DFT results

We ran HSE06 on a neutral Sb-on-Sn antisite in CaSn2Sb (P4/mmm) (32-atom cell) and found that its density of electronic states g(E) within roughly 0.4 eV on either side of the Fermi level is 0.440 states/eV per atom.